formula; space group; system; method; remark; result
OsAl; Pm-3m; free-standing 1.21 nm diameter [110] nanowire, 36-atom Al18Os18 repeat unit, axial transport at 300 K; PBEsol on rescaled r2SCAN geometries; "not checked against measurements; functionals differ widely on its moments"; "ballistic conductance 5.73 G₀; ballistic conductance per cross-sectional area 0.389 ×10¹⁵ S/m²; ratio to the bulk's ballistic conductance per area 0.284; ratio to the bulk's conductivity (at the same constant relaxation time) 0.0662; share of the ballistic conductance in the majority spin channel 52 %"
gas-phase dissociation Mo(acac)3 → Mo(acac)2 + acac; -; acac: acetylacetonato; ωB97M-V//ωB97X-D3(BJ); not checked against measurements; bond dissociation energy at 0 K 4.08 eV
GaN; -; complex formed by Mn at the Ga position and B at the Ga position, charge +1, spin 3/2, about C1 symmetry, nucleus: N with 1 Mn at 1.88 Å and 3 Ga at 2.00 to 2.01 Å, 1.88 Å from the atom with the most spin; r2SCAN on HSE06 geometries; -; "quadrupole coupling eQVzz/h of ¹⁴N 1.18 MHz; net spin on the atom (in its Voronoi cell) -0.043 electrons"
Pd in place of one Si atom 4.4 Å below the Si-terminated tetragonal WSi2(112) surface; -; -; rev-vdW-DF2; -; "height of Pd above the clean surface's top atoms -4.32 Å; displacement of Pd from the lattice site 0.12 Å; distance from Pd to the nearest Si 2.53 Å; distance from Pd to the nearest W 2.67 Å; Bader charge of Pd -0.68 e; largest displacement of a host atom 0.37 Å"
In2O3 in the amorphous phase; -; "In atom (neighbours O at 2.10, 2.14, 2.18, 2.27, 2.32 and 2.39 Å; nearest metal In at 3.15 Å; 2.4 Å from the defect) at interstitial H (charge +1; as a hydroxyl; nearest metals In at 2.4 Å, In at 2.7 Å, In at 2.8 Å, In at 2.9 Å and In at 3.7 Å)"; r²SCAN; "such values missed their lab check, which had only other elements; a learned potential made the glass"; "quadrupole coupling C_Q of ¹¹⁵In -212 MHz; field-gradient asymmetry η 0.42"
alpha-cristobalite SiO2 (101) surface carrying 4.9 × 10¹⁴ single silanols/cm²; -; band of the symmetric C-H stretch of CH3 bonded to C (6 modes per cell) at the reacting site after the step O-H* + Hf(NEt2)4 → O-Hf(NEt2)3* + HNEt2, in-plane cell area of 1.6 nm²; rev-vdW-DF2; the product may have lower forms; mean length of the stretching bonds 1.103 Å
near-interfacial H_i defect in an a-HfO2/a-SiO2 stack; -; 1.8 Å from interface 1 in a-HfO2, bonded to 1 O for q = +1 and to 2 Hf for q = -1; r²SCAN; "one site in one model; the H stays a proton, with its electrons on the stack's own atoms; not converged with the cell's size; its depth differs with its charge; the same calculation in HSE06 missed its lab check"; effective correlation energy U (charge 0) -1.90 eV
hydroxyl-covered (0001) face of alpha-Al2O3 with 15.3 bridged OH groups/nm²; -; "band of the rock of CH2 bonded to C and Ru (mixed with the bend of OH bonded to two Al; twist of CH2 bonded to C and Ru; the 3rd highest in wavenumber of 3 such; one mode per cell) at the reacting site after the step Ru(dmbd)(CO)3 → Ru(dmbd)(CO)2* + CO (dmbd = 2,3-dimethylbutadiene), in-plane cell area of 1.4 nm²"; rev-vdW-DF2; "such values missed their lab check in r2SCAN+rVV10; the product may have lower forms"; harmonic wavenumber 756 cm-1
Ge; -; complex formed by Li in an interstitial position and substitutional Si, at the measured lattice, charge +1, C2v symmetry, atom: the defect's Si, with 4 Ge and 1 Li as neighbours; r²SCAN; -; "on-site force constant (stiffest axis, with all other atoms held) 12.7 eV/Å²; on-site force constant (middle axis, with all other atoms held) 12.2 eV/Å²; on-site force constant (softest axis, with all other atoms held) 10.8 eV/Å²"
monoclinic ZrO2; P21/c; Se on O's site, charge -1, spin 1/2, on the O site with 3 Zr at a mean 2.09 Å, about C1 symmetry, nucleus: Zr with 7 O at 2.06 to 2.31 Å, 5.59 Å from the atom with the most spin; PBEsol on HSE06 geometries; -; net spin on the atom (in its Voronoi cell) 0.008 electrons
homogeneous gas reaction in which SiHF3 and BH3 swap ligands to yield SiH2F2 and BH2F; -; -; PBE0-D3(BJ)//ωB97X-D3(BJ); not checked against measurements; activation enthalpy at 298 K (from separated reactants, singlet path) 43.8 kJ/mol
the gas-phase protolysis PtHCl(CO)2 + H2 → PtH2(CO)2 + HCl; -; -; transition-state theory with Eckart tunneling on PW6B95-D3(BJ)//ωB97X-D3(BJ); the same calculation in ωB97M-V missed its lab check on rates; "log10 of the rate constant in cm³ molecule⁻¹ s⁻¹ (100 °C, high-pressure limit) -30.1; log10 of the rate constant in cm³ molecule⁻¹ s⁻¹ (200 °C, high-pressure limit) -26.3; log10 of the rate constant in cm³ molecule⁻¹ s⁻¹ (300 °C, high-pressure limit) -23.8; log10 of the rate constant in cm³ molecule⁻¹ s⁻¹ (400 °C, high-pressure limit) -22.0"